Calculations on Na<sub>2</sub>LiAgAu<sub>2</sub>C<sub>6</sub> (space group C2) with r²SCAN (remark: doubtful: two programs disagree under PBEsol) yield a mean Au–neighbor distance (2 nearest neighbors) of 1.980 Å.
Calculations on SrAuO<sub>2</sub> (space group C2/m) with r²SCAN yield a mean Au–neighbor distance (2 nearest neighbors) of 2.025 Å.
Calculations on Fr<sub>4</sub>AgAu<sub>3</sub>S<sub>4</sub> (space group C2/m) with r²SCAN yield a mean Au–neighbor distance (2 nearest neighbors) of 2.324 Å.
Calculations on Ag5AuO4 (space group C2/m) with r²SCAN yield a mean Au–neighbor distance (2 nearest neighbors) of 1.986 Å and a mean Ag–neighbor distance (2 nearest neighbors) of 2.039 Å.
Calculations on Sr2AgAuO4 (space group C2/m) with r²SCAN yield a mean Au–neighbor distance (2 nearest neighbors) of 2.020 Å and a mean Ag–neighbor distance (2 nearest neighbors) of 2.034 Å.
With r²SCAN, we obtain for Cu<sub>3</sub>Au<sub>3</sub>As<sub>2</sub> (space group Fmmm) a mean Au–neighbor distance (2 nearest neighbors) of 2.446 Å.